Calculated properties

formula, symmetry, case, theory, result
Fe3Co2 (0001) surface, R-3m, 8.2 Å film, GGA-PBE, calculated energy band gap 0.00 eV
ScGa2AlO6, Cm, "neutral Ga vacancy (site 2 of 2), 30-atom cell", DFT-LDA, total spin moment per cell 2.998 Bohr magnetons; highest spin moment of any atom 0.494 Bohr magnetons
Hf2Ta2NbC5, C2/m, "point defect S_C (next to 1 Hf, 2 Nb and 3 Ta), 1 in 15", r²SCAN, "near-Fermi-level density of states (DOS, window half-width ≈ 0.4 eV) 0.263 states/eV per atom"
In2Ga2P2SbAs, Pm, -, PBE0, calculated energy band gap 1.21 eV